DFT results

TiTaO4(001) slab [P2/c, #13], 10.0 Å thick
functional: HSE06
remark: doubtful: it includes the strain energy of another functional's geometry
surface formation energy: 1.37 J/m²